Computed values

* PdTa₂S₃Se₃ (Cm), two-dimensional (2D) nanosheet, layer count 2: LDA electronic DOS in a window of about ±0.2 eV centered on the Fermi energy 0.150 states/eV per atom
* tetragonal ZrO₂, neutral interstitial zirconium, 24 atoms/cell: GGA-PBEsol largest displacement of a host atom 0.206 Å
* ZrTiO4 (I-4m2), (100) surface, 9.7 Å film: PW91 E_vac − E_VBM 6.43 eV
* ordered GaAs₀.₇₅P₀.₂₅ (P4̄3m): PET-OMAD-S (machine-learned potential) polycrystalline shear wave velocity 2.773 km/s, Debye temperature from elastic constants 327.3 K
* Al₂CoCu (P4/mmm), manganese-for-aluminum substitution, Mn doping level: 6.25%: GGA-PBEsol lattice parameter a 2.847 Å, c 5.931 Å, average bond length at the dopant site (14 nearest neighbors) 2.657 Å, atomic volume change ΔΩ/Ω_0 0.105 %
* TiZrPTe₂ (R3m), two-dimensional (2D) nanosheet, 1L: LDA work function φ 5.24 eV
* TiFe₆Ge₆ (P6/mmm), silicon-for-germanium substitution (site 1 of 3), Si doping level: 16.7%: GGA-PBE c 8.031 Å, average bond length at the dopant site (8 nearest neighbors) 2.587 Å
* NiAs-type SnCu (101̄0) surface, thickness t = 7.1 Å: r²SCAN work function φ 4.30 eV
* GeSi2C2Sn (P3m1), neutral Ge-on-Si antisite (next to 4 C), 24-atom cell, from the pure elements: PET-MAD-S 1.6 (machine-learned potential) formation energy 0.72 eV
* As₂Se₃ (C2/m): HSE06@PBE calculated band gap E_g 0.95 eV [lab value: As2Se3 (amorphous): optical gap = 1.76 eV (300 K, liquid quenched)]
* NbMoSe₄ (Pmma), two-dimensional (2D) nanosheet, 1L: LDA calculated band gap E_g 0.00 eV
* LaTaO₄ (P2/c): r²SCAN shortest interatomic distance 1.868 Å